Simulation summary

CrAl (110) (Imma) (film thickness 3.7 Å) was studied in PBEsol, where its work function φ equals 4.25 eV.